Calculated properties

- α-quartz SiO2(10-10) with 7.6 vicinal silanols per nm², etch step (*O)SiF3 + HF(g) + HF(g) → *OH + HF(g) + SiF4(g) (HF breaking the last Si-O back bond, with a second HF as the proton's relay; once the site has reacted with 2 HF), 1.31 nm² cell: rev-vdW-DF2//r2SCAN+rVV10 (remark: r2SCAN+rVV10 missed its lab check on barriers; a higher saddle may lie on the way; the saddle covers only a later part of the step) activation energy from the adsorbed state 1.71 eV, TS energy relative to isolated reactants 0.55 eV